Computed values

Crystal  Space group  Theory  E_form [eV per atom]  expt.
Zn3Mo4S8Cl6  P312, trigonal  r²SCAN+rVV10  -1.1  -
zirconium(I) chloride (ZrCl)  R-3m, rhombohedral  r2SCAN meta-GGA  -1.5  formation enthalpy = -63 kcal/mol (single crystal, 298.15 K)
Hf3HgB4 (hafnium mercury boride)  P-6m2, hexagonal  r2SCAN meta-GGA  -0.8  -
germanium(II) sulfide (GeS)  R3m, rhombohedral  GGA-PBEsol  -0.3  GeS (Pnma): formation enthalpy = -69 kJ/mol (298 K)
SrScN2 (strontium scandium nitride)  R-3m, rhombohedral  r2SCAN meta-GGA  -1.1  -
Rb2(NO2)Cl  Amm2, orthorhombic  r²SCAN+rVV10  -1.4  -
PbPd(CO3)2  P-1  B3LYP  -1.2  -
C54 TiGe2  Fddd  r2SCAN meta-GGA  -0.4  -